Simulation summary

formula, system, functional, remark, result
CH3CHCHC(CH3)O adsorbed on Al-terminated RuAl(100), -, optB88-vdW//rev-vdW-DF2, the same calculation in rev-vdW-DF2 missed its lab check, "energy of adsorption (negative = exothermic) -2.83 eV; formation energy E_f with respect to gaseous CH4, H2O and H2 2.48 eV"
H2S on the fluorinated (111) surface of bixbyite In2O3 carrying 3.4 bridging F atoms per nm², "coverage 0.56 per nm², intact", RPBE-D3//r2SCAN+rVV10, "not checked against measurements; at best metastable, as a reacted form is lower in r2SCAN+rVV10", "adsorption energy, defined as E(adsorbate/surface) − E(surface) − E(free adsorbate) -0.69 eV"